Within r2SCAN, SrZnSi [#187] is found to have a Debye characteristic temperature from elastic data of 359.9 K.